Calculated properties

When CdTe (F-43m) is measured, the ionisation energy is 5.8 eV. PBE predicts that the (10-10) surface of wurtzite cadmium(II) telluride (P6_3mc) (4.0 Å thick film) has an ionization potential of 5.38 eV. PBEsol gives a (0001) slab of SiO2 (silicon dioxide) (around 7 Å in thickness) an ionization potential of 8.53 eV.